tetragonal ZnAg₂Mg₂Sc₅ [P4/mbm] by r2SCAN -> plasma frequency ωp 2.68 eV, r.m.s. Fermi speed 2.81 ×10⁵ m/s, interconnect figure of merit ρλ 21.5 ×10⁻¹⁶ Ω m², ωp,min 2.30 eV, ωp,max 3.30 eV, resistivity scaling figure of merit ρλ for the best axis 16.0 ×10⁻¹⁶ Ω m²